formula  symmetry  method  calculated widest gap near the Fermi level [eV]  calculated gap between filled and empty levels [eV]
Sc3GaO6  Cmc21  r2SCAN+D3(BJ)  4.576  4.576